Computed values

## NaCaPaS4 [Imma]
r2SCAN+rVV10 results
6d orbital population per Pa atom (occupied states): 2.7
5f orbital population per Pa atom (occupied states): 1.7
Pa 5f-band center vs. VBM (occupied states): -1.01 eV
3p orbital population per S atom (occupied states): 4.7
S 3p-band center vs. VBM (occupied states): -1.45 eV

## CsNaB<sub>2</sub>Cl<sub>8</sub> [P-3]
r2SCAN+rVV10 results
average Bader volume of Cs: 35.2 Å3
average Bader volume of Na: 9.6 Å3
average Bader volume of B: 2.5 Å3
average Bader volume of Cl: 30.4 Å3

## Eu<sub>2</sub>Mn<sub>5</sub>Al<sub>12</sub> [R-3m]
r2SCAN meta-GGA results
g(E<sub>F</sub>): 0.46 per eV per atom

## Suzuki-type Li6MgBr8 [Fm-3m]
r2SCAN with spin–orbit coupling results
magnitude of the valence-band spin splitting: 0.00 meV
linear-in-k valence-band spin-splitting parameter: 0.00 eV Å
spin splitting Δ<sub>CB</sub>: 0.00 meV
k-linear conduction-band spin-splitting coefficient: 0.00 eV Å

## C<sub>32</sub>H<sub>20</sub>Cl<sub>4</sub>Cu<sub>2</sub>N<sub>2</sub>O<sub>8</sub> [C2/m]
r2SCAN+rVV10 results
2p orbital population per C atom (occupied states): 2.6
C 2p-band center vs. VBM (occupied states): -5.43 eV
2p orbital population per O atom (occupied states): 4.7
O 2p-band center vs. VBM (occupied states): -4.31 eV
3p orbital population per Cl atom (occupied states): 5.1
Cl 3p-band center vs. VBM (occupied states): -3.83 eV

## La<sub>5</sub>Cu<sub>2</sub>Ag [I4/mcm]
r2SCAN meta-GGA results
main component V<sub>zz</sub> of the EFG tensor at Cu: 5.38 ×10²¹ V/m²
Cu quadrupolar asymmetry parameter η<sub>Q</sub>: 0.20
size of the Cu NMR quadrupolar coupling C<sub>Q</sub>: 28.6 MHz
Cu NQR frequency ν<sub>NQR</sub> (highest line): 14.4 MHz
main component V<sub>zz</sub> of the EFG tensor at Ag: -7.02 ×10²¹ V/m²
Ag quadrupolar asymmetry parameter η<sub>Q</sub>: 0.00

## IrSi [P2<sub>1</sub>/c]
r2SCAN meta-GGA results
NN Ir–Si separation: 2.40 Å

## Tl<sub>2</sub>MoI<sub>2</sub>Cl<sub>4</sub> [C2/m]
HSE06 hybrid DFT results
computed min. direct gap: 1.14 eV

## NbBe2 [Fd-3m]
r2SCAN meta-GGA results
4d orbital population per Nb atom (occupied states): 4.1
Nb 4d-band center vs. E<sub>F</sub> (occupied states): -1.63 eV

## primitive tetragonal HoRh<sub>4</sub>B<sub>4</sub>
r2SCAN meta-GGA results
average QTAIM charge of Ho: 1.78 e
average QTAIM charge of Rh: -0.34 e
average QTAIM charge of B: -0.11 e

## YFeIr [Imma]
r2SCAN meta-GGA results
ρ × λ (worst axis): 16.6 ×10⁻¹⁶ Ω m²
transport spin polarization P<sub>t</sub>: 8 %

## CrNi<sub>6</sub>Pt<sub>2</sub> [C2/m]
r2SCAN meta-GGA results
ρ × λ (worst axis): 15.9 ×10⁻¹⁶ Ω m²
transport spin polarization P<sub>t</sub>: 9 %

## La<sub>2</sub>YPd<sub>2</sub> [P4/mbm]
r2SCAN meta-GGA results
bare intraband plasma frequency ħω_p: 2.64 eV
lowest of the three principal unscreened plasma energies: 2.44 eV
energy of the lowest plasmon mode: 10.48 eV
−ε′/ε″ (633 nm): 0.21
α<sub>s</sub> (opaque sample): 41 %
visible light transmission (VLT) through a 10 nm film: 28 %

## Ir4Zn [I4/m]
r2SCAN meta-GGA results
5d orbital population per Ir atom (occupied states): 8.0
Ir 5d-band center vs. E<sub>F</sub> (occupied states): -3.61 eV
3d orbital population per Zn atom (occupied states): 9.9
Zn 3d-band center vs. E<sub>F</sub> (occupied states): -7.47 eV

## C10H10Cl2N2O [P-1]
r2SCAN+rVV10 results
electron effective mass along an axis tilted 12 degrees from [11−1]: 2.0 mₑ
electron effective mass at 18° from the a axis: 3.7 mₑ

## La<sub>2</sub>Zn<sub>6</sub>Si<sub>3</sub> [P-62m]
r2SCAN meta-GGA results
formation energy from the elements: -0.48 eV atom⁻¹